First-principles data

With HSE06 on r2SCAN geometries, we obtain for a Ga atom (bonded to 4 O; to 5 O without the defect; 2.19 Å from the defect) at an O vacancy (charge +2; the missing O was bonded to 3 Ga; nearest metals Ga at 2.0 Å, Ga at 2.2 Å, Ga at 2.2 Å, Ga at 3.1 Å and Ga at 3.6 Å) in amorphous Ga-Zn oxide (Ga:Zn = 5:1) (remark: such values missed their lab check; a learned potential made the glass) a ⁷¹Ga NMR quadrupolar coupling parameter C_Q of 22.9 MHz. With LAK on r2SCAN geometries, we obtain for a Ga atom (bonded to 4 O; 2.66 Å from the defect) at an O vacancy holding two H (charge 0; as two H on metals; the missing O was bonded to 3 Ga; nearest metals Ga at 1.9 Å, Ga at 2.2 Å, Ga at 2.6 Å, Ga at 2.7 Å and Ga at 2.9 Å) in a-Ga2O3 (remark: such values missed their lab check; a learned potential made the glass) a ⁷¹Ga NMR quadrupolar coupling parameter C_Q of -10.4 MHz. With HSE06 on r2SCAN geometries, we obtain for a Ga atom (bonded to 5 O at 1.88 to 2.02 Å) in amorphous GaZnO_x (Ga/Zn = 1/1) (undefected host, quenched structure no. 3) (remark: such values missed their lab check; a learned potential made the glass) a ⁷¹Ga NMR quadrupolar coupling parameter C_Q of -24.3 MHz. With LAK on r2SCAN geometries, we obtain for a Ga atom (bonded to 5 O; 2.76 Å from the defect) at an O vacancy with one H 2.7 Å away (charge -1; as H on metal; the missing O was bonded to 1 In and 2 Ga; the metals nearest to the vacant site are Ga at 0.8 Å, In at 2.3 Å, Ga at 2.8 Å, Ga at 3.2 Å and Ga at 3.5 Å) in amorphous InGaO_x (In/Ga = 1/2) (remark: such values missed their lab check; a learned potential made the glass; metals trap two of the electrons, and in HSE06 such forms are almost never as stable as charge +1) a ⁷¹Ga NMR quadrupolar coupling parameter C_Q of -24.1 MHz. With DFT-r2SCAN, we obtain for a Ga atom (bonded to 5 O at 1.82 to 2.32 Å) in amorphous InGaO_x (In/Ga = 1/1) (undefected host, quenched structure no. 8) (remark: such values missed their lab check; a learned potential made the glass) a ⁷¹Ga NMR quadrupolar coupling parameter C_Q of 20.1 MHz and an electric field gradient asymmetry parameter of 0.75. Calculations on a Ga atom (bonded to 4 O; 3.80 Å from the defect) at interstitial H (charge +1; as a hydroxyl; nearest metals In at 2.5 Å, In at 2.6 Å, Ga at 2.9 Å, In at 3.2 Å and In at 3.5 Å) in amorphous InGaZnO4 of low density (5.53 g/cm³) with DFT-r2SCAN (remark: such values missed their lab check; a learned potential made the glass; the sign means little, as η is near 1) yield a ⁷¹Ga NMR quadrupolar coupling parameter C_Q of 9.0 MHz and an electric field gradient asymmetry parameter of 1. With HSE06 on r2SCAN geometries, we obtain for a Ga atom (bonded to 4 O; 3.15 Å from the defect) at interstitial H (charge +1; as a hydroxyl; nearest metals Ga at 2.4 Å, Ga at 2.5 Å, Ga at 2.6 Å, In at 2.8 Å and Ga at 2.8 Å) in amorphous InGaO_x (In/Ga = 1/5) (remark: such values missed their lab check; a learned potential made the glass) a ⁷¹Ga NMR quadrupolar coupling parameter C_Q of -20.5 MHz. With DFT-r2SCAN, we obtain for a Ga atom (bonded to 4 O at 1.81 to 1.92 Å) in amorphous In-Ga oxide (In:Ga = 2:1) (defect-free, quenched sample 3) (remark: such values missed their lab check; a learned potential made the glass) a ⁷¹Ga NMR quadrupolar coupling parameter C_Q of 18.6 MHz and an electric field gradient asymmetry parameter of 0.57. With DFT-r2SCAN, we obtain for a Ga atom (neighbours O at 1.78, 1.85, 1.86 and 2.10 Å; nearest metal Zn at 2.91 Å; 2.61 Å from the defect) at an O vacancy (charge +2; the missing O was bonded to 1 In, 1 Ga and 1 Zn; nearest metals In at 2.1 Å, Zn at 2.3 Å, Ga at 2.6 Å, Ga at 3.7 Å and Ga at 3.9 Å) in amorphous mixed oxide of indium, gallium and zinc in the atomic proportions 1:2:1 (remark: such values missed their lab check; a learned potential made the glass; the sign means little, as η is near 1) a ⁷¹Ga NMR quadrupolar coupling parameter C_Q of 36.6 MHz and an electric field gradient asymmetry parameter of 0.96. Calculations on a Ga atom (bonded to 4 O at 1.84 to 1.92 Å) in amorphous mixed oxide of indium, gallium and zinc in the atomic proportions 2:3:1 (undefected host, quenched structure no. 5) with DFT-r2SCAN (remark: such values missed their lab check; a learned potential made the glass) yield a ⁷¹Ga NMR quadrupolar coupling parameter C_Q of -11.5 MHz and an electric field gradient asymmetry parameter of 0.80. With DFT-r2SCAN, we obtain for a Ga atom (bonded to 4 O at 1.81 to 1.86 Å) in amorphous In-Ga-Zn oxide (In:Ga:Zn = 2:1:3) (defect-free, quenched sample 5) (remark: such values missed their lab check; a learned potential made the glass) a ⁷¹Ga NMR quadrupolar coupling parameter C_Q of 18.5 MHz and an electric field gradient asymmetry parameter of 0.38. With DFT-r2SCAN, we obtain for a Ga atom (bonded to 5 O; 2.46 Å from the defect) at an O vacancy (charge +2; the missing O was bonded to 1 In, 2 Ga and 1 Zn; nearest metals In at 2.4 Å, Ga at 2.5 Å, Zn at 2.7 Å, Ga at 2.8 Å and Zn at 3.2 Å) in amorphous mixed oxide of indium, gallium and zinc in the atomic proportions 1:4:1 (remark: such values missed their lab check; a learned potential made the glass; includes a lasting rearrangement of the glass; the sign means little, as η is near 1) a ⁷¹Ga NMR quadrupolar coupling parameter C_Q of 18.3 MHz and an electric field gradient asymmetry parameter of 0.95.